DFT results

solid Zn2(C9H20N3)2(hmds)2 (C9H20N3 has SMILES CCN(CC)C(=[N-])N(CC)CC), molecular crystal, sp. gr. P-1, Z(primitive) = 2 by rev-vdW-DF2 -> average Zn-N bond distance 1.951 Å, nearest C–H distance between neighboring molecules 2.70 Å, shortest intermolecular d(H···H) 2.14 Å, shortest intermolecular d(C···C) 3.60 Å